| formula | symmetry | case | lab value | functional | remark | result |
|---|---|---|---|---|---|---|
| 4H-tin disulfide | - | - | - | TASK | - | median optical transition energy 6.806 eV |
| Co5Cu | #65 | (100) in-plane biaxial strain of +2.25% | - | r²SCAN | - | distance from Co to its farthest first-shell neighbor 2.550 Å; strain component in the direction normal to (100) -2.688 % |
| body-centered cubic argon | - | at 4 GPa | - | PET-OMAD-S+D3(BJ) (machine-learned potential) | - | average volume per atom 25.2 Å^3/atom |
| AlC2GeMo4 | #187 | (10-10) in-plane biaxial strain of -1.2% | - | r2SCAN+rVV10 | - | average volume per atom 13.0 Å^3/atom |
| cubic Na3SbSe4 | I-43m | at 1.5 GPa | - | PBEsol | doubtful | ε(0) 13.5 |
| Co2Ga2Yb | #139 | (001) in-plane biaxial strain of -1% | - | PBEsol | - | average volume per atom 15.4 Å^3/atom |
| IrSiTi | #62 | +1% [001] uniaxial strain | - | TPSS | - | density of states within about 0.4 eV of the Fermi energy 0.648 states/eV per atom |
| Co8Ru | #139 | - | - | PBEsol | - | density of states within about 0.2 eV of the Fermi energy 1.325 states/eV per atom; spin polarisation of the electronic states near the Fermi level -39.93 %; largest local spin magnetic moment μ_spin 1.702 μ_B |
| S3Sb4 | #166 | (0001) in-plane biaxial strain of +2% | - | HSE06 | - | calculated band gap Eg 0.00 eV |
| Bi2GeSb2Te7 | #156 | - | - | r2SCAN+rVV10 | - | E_form -0.17 eV/atom |
| HCl (hydrogen chloride) | #62 | at 6 GPa | - | LDA | - | harmonic mean of the directional hole effective masses 0.861 m_e |
| SiSn | P63mc | +1% biaxial strain in the (0001) plane | - | r²SCAN | without LO-TO splitting | top zone-centre optical mode 345 cm-1 |
| Fe3Si2 | R-3m | - | - | AM05 | - | calculated band gap Eg 0.00 eV |
| Cs3SO4F | P-43m | - | - | SevenNet-l3i5 (machine-learned potential) | - | min. optical phonon freq. at Γ (imag. as negative) 22.82 cm-1 |
| AuF6Ru | #148 | - | - | HSE06 | - | largest local spin magnetic moment μ_spin 2.104 μ_B |
| AlMnRuZr | #216 | +1.6% uniaxial deformation along [001], cell otherwise fixed | - | PBEsol | - | density of states within about 0.2 eV of the Fermi energy 1.114 states/eV per atom; avg. Fermi velocity vF 1.641 10⁵ m/s; spin polarisation of the electronic states near the Fermi level -90.39 %; largest local spin magnetic moment μ_spin 2.009 μ_B; magnetocrystalline anisotropy energy (MAE, easy axis positive) 0.029 meV per atom; Ku 0.311 MJ/m³ |
| Sc2O3 | C2/m | - | Sc2O3 (C-type (bcc), Ia-3): formation enthalpy = -1909 kJ/mol (298.15 K) | MACE-MPA-0+D3(BJ) (machine-learned potential) | - | E_form -3.71 eV/atom |
| AuCoRu6 | #200 | - | - | r²SCAN | doubtful | magnetic moment per atom 0.28 μB/atom |
| BiLu2Sb | #166 | - | - | PBEsol | without LO-TO splitting | top zone-centre optical mode 142 cm-1 |
| antiperovskite CuFe3N | - | - | - | rSCAN | - | magnetic moment per atom 1.60 μB/atom |
| HHoS | #187 | - | - | LDA | - | magnetic moment per atom 1.32 μB/atom |
| Mn2Pd4InP | R-3m | - | - | PBEsol | - | single-crystal elastic constant C13 104.0 GPa; single-crystal elastic constant C33 250.1 GPa; single-crystal elastic constant C44 26.36 GPa; largest local spin magnetic moment μ_spin 3.816 μ_B; Poisson's ratio (Hill) 0.390; longitudinal sound velocity vl (polycrystalline) 4.590 km s⁻¹ |
| CaPb3 | Pm-3m | - | - | SCAN | doubtful | density of states within about 0.2 eV of the Fermi energy 0.469 states/eV per atom; avg. Fermi velocity vF 4.895 10⁵ m/s |
| BaCa2NP | #123 | - | - | PBEsol | - | E_form -0.89 eV/atom |